A neutral As-on-Al antisite (site 1 of 3) in Ga3Al3P4As2 (space group P3m1) (48-atom cell, from the pure elements) was studied in r²SCAN, where its formation energy E_f equals 2.8 eV.

Within PET-OMAD-S (machine-learned potential), Hf(Pd)^× (site 2 of 4) in Hf2Pd9Bi (space group P4/mmm, #123) (24-atom supercell, referenced to the pure elements) is found to have a formation energy E_f of 1.7 eV.